According to r²SCAN, Mn2Ni3P (space group R-3m) has a net spin moment of 0.00 μ_B/atom.
At the r²SCAN level, YFe2Al9 intermetallic (space group No. 141) shows a net spin moment of 0.00 μ_B/atom.
At the r²SCAN level, CrPt9Zn2 intermetallic (space group No. 123) shows a net spin moment of 0.00 μ_B/atom.
At the r²SCAN level, ScZrGaAl (space group P2/m) shows a net spin moment of 0.00 μ_B/atom.
At the r²SCAN level, KGdBeF6 (potassium gadolinium beryllium fluoride) (space group No. 11) shows a net spin moment of 0.78 μ_B/atom.
According to r²SCAN, Am1 O6 Sb1 Ti1 (space group No. 149) has a net spin moment of 0.67 μ_B/atom.
According to r2SCAN+U+rVV10, C7H9CoNO7 (space group P-1) has a net spin moment of 0.12 μ_B/atom.
At the r2SCAN+U level, Ca7 Fe2 Mn6 O24 Sr1 (space group No. 38) shows a net spin moment of 0.35 μ_B/atom.
At the r2SCAN+U level, La2CoFeO6 (lanthanum cobalt iron oxide) (space group No. 225) shows a net spin moment of 0.00 μ_B/atom.
According to r2SCAN+U+rVV10, RbNa2MnCl6 (rubidium sodium manganese chloride) (space group No. 1) has a net spin moment of 0.40 μ_B/atom.
At the r2SCAN+rVV10 level, WOTe7Br5 (space group Pcca) shows a net spin moment of 0.00 μ_B/atom.
According to r2SCAN+U+rVV10, F5 H1 Mn1 (space group No. 15) has a net spin moment of 0.43 μ_B/atom.
At the r2SCAN+rVV10 level, Cu1 K1 Pu1 S1 Se2 (space group No. 11) shows a net spin moment of 0.00 μ_B/atom.
At the r2SCAN+rVV10 level, RuTa3Se8 (space group Imm2) shows a net spin moment of 0.00 μ_B/atom.
According to r2SCAN+U, Cd(VO)2(PO4)2 (space group P21/c) has a net spin moment of 0.13 μ_B/atom.
At the r²SCAN level, UGa3 (space group Pm-3m) shows a net spin moment of 0.00 μ_B/atom.
According to r²SCAN, La2Co2Sn intermetallic (space group No. 65) has a net spin moment of 0.00 μ_B/atom.
At the r2SCAN+U level, Mn3O5 (manganese oxide) (space group No. 2) shows a net spin moment of 1.38 μ_B/atom.
At the r2SCAN+U level, La3MoO7 (lanthanum molybdenum oxide) (space group No. 63) shows a net spin moment of 0.00 μ_B/atom.
At the r²SCAN level, Ge1 Mn3 N1 (space group No. 221) shows a net spin moment of 0.72 μ_B/atom. Experiment gives Ge1 Mn3 N1 (T4 tetragonal, I4/mcm) a saturation moment per atom of 0.158 μB (approximate, extrapolated to 0 K and infinite field).
At the r²SCAN level, La2Co3IrSi4 (lanthanum cobalt iridium silicide) (space group No. 115) shows a net spin moment of 0.00 μ_B/atom.
At the r²SCAN level, Li2NpMoO6 (lithium neptunium molybdenum oxide) (space group No. 146) shows a net spin moment of 0.00 μ_B/atom.
At the r2SCAN+U+rVV10 level, KTi2Cl6 (potassium titanium chloride) (space group No. 12) shows a net spin moment of 0.33 μ_B/atom.
According to r2SCAN+U, AlVO3 (aluminum vanadium oxide) (space group No. 1) has a net spin moment of 0.00 μ_B/atom.
At the r²SCAN level, W3Fe3C (space group Fd-3m) shows a net spin moment of 1.09 μ_B/atom.
At the r2SCAN+U+rVV10 level, SrCa2MnCl8 (strontium calcium manganese chloride) (space group No. 10) shows a net spin moment of 0.42 μ_B/atom.
At the r2SCAN+U+rVV10 level, Br1 Cl1 Cu1 (space group No. 8) shows a net spin moment of 0.00 μ_B/atom.
According to r²SCAN, MoNiIr2 intermetallic (space group No. 139) has a net spin moment of 0.06 μ_B/atom.
At the r2SCAN+U level, C1 Ce3 I5 (space group No. 2) shows a net spin moment of 0.00 μ_B/atom.
At the r2SCAN+rVV10 level, Br3 Cl1 Pa1 (space group No. 63) shows a net spin moment of 0.00 μ_B/atom.
According to r²SCAN, CrPd2Si3 (chromium palladium silicide) (space group No. 26) has a net spin moment of 0.00 μ_B/atom.
According to r2SCAN+rVV10, FeTa4Te4 (iron tantalum telluride) (space group No. 55) has a net spin moment of 0.00 μ_B/atom.